DFT results

According to r2SCAN meta-GGA, CrCs2H5 (P4/mmm, #123) has an average spin moment per Cr atom including induced moments of 3.05 μB.

According to r²SCAN+rVV10, RuRb2Cl4F2 (C2/m, #12) has an average spin moment per Ru atom including induced moments of 2 μB.

At the r2SCAN meta-GGA level, PdAsO4 (Pnc2, #30) shows an average spin moment per Pd atom including induced moments of 1 μB.

At the r²SCAN+U level, CrPdLiO4 (Imma, #74) shows an average spin moment per Cr atom including induced moments of 3 μB.